Formula	System	Functional	Remark	Result
an N dangling bond (backed by two Ga and one Al) near the interface of SiO2 on the polar faces of Al0.25Ga0.75N	0.8 Å into the Al0.25Ga0.75N from interface 2, the N face, (000-1), of Al0.25Ga0.75N against SiO2, total charge 0, reaction: N• + H2 → N-H + H	r2SCAN+rVV10	one path at one site in one model; the start is hardly a minimum; the reactants have a lower arrangement; not checked against measurements	initial-state energy relative to the isolated neutral dangling bond and gas-phase H2 0.44 eV
near-interfacial Si DB (back bonds to two Si and one O) in the HfO2/SiO2/Si(001) structure with a nitrided SiO2 layer	0.4 Å into the Si from interface 1, the upper (001) face of Si against SiO2, total charge 0, reaction: Si• + H2 → Si-H + H	HISS	one path at one site in one model; the released atom ends up bonded, not free; the same calculation in HSE06 missed its lab check	initial-state energy relative to the isolated neutral dangling bond and gas-phase H2 0.08 eV; transition-state energy, E_TS, with the bare neutral dangling bond and H2 in the gas phase as the energy zero 0.94 eV; ΔE_rxn (separated reactants → separated products) 0.82 eV